Simulation summary

With HSE06, we obtain for the (100) surface of PtNi3Al4 (I4/mmm) (4.1 Å film) a DOS within ~0.2 eV of E_F of 0.440 states/eV per atom.

With r2SCAN, we obtain for Hf3Ti3C2N4 (P3m1) a unit cell dimension a of 3.137 Å and a cell parameter along the c axis of 15.28 Å.